We ran transition-state theory on rev-vdW-DF2//r2SCAN+rVV10 (no better than guessing on published processes) on the initial uptake of RuO4 after the inhibitor bis(dimethylamino)dimethylsilane (100 Pa; a full layer wherever it stays) on clean TiN(100) versus NH2/NH-terminated amorphous Si3N4 (4.3 and 4.3 nm⁻², respectively) (p_precursor = 10 Pa) (remark: this method missed its lab check on sticking probabilities; first steps on ideal surfaces, not a film's selectivity; one patch of a glass that a learned potential made; the limits are for a further step that takes 1 s or no time; the slab has a lower form; this approach missed its lab check on selectivity; uptake on TiN(100) may be too high) and found that its lower limit of log10 of the uptake rate on TiN(100) over that on Si3N4 (350 °C) is 7.8 and its upper limit of log10 of the uptake rate on TiN(100) over that on Si3N4 (350 °C) is 10.1.